DFT results

| Compound | Space group | Case | Method | Calculated energy band gap [eV] | experiment |
|---|---|---|---|---|---|
| LiAlO2 (lithium aluminate) | I-42d | - | DD-RSH-CAM | 9.5 | - |
| TlSbF4 | C2 | (001) in-plane biaxial strain of +2%, no out-of-plane cell relaxation | HSE | 5.5 | - |
| Heusler AlNi2Hf | Fm-3m | - | HISS | 0.0 | band gap 0 eV (Heusler, a metal, no gap) |
| CuZnTiHf | P4mm | lattice fixed to that of HfTiAuCu | optB88-vdW | 0.0 | - |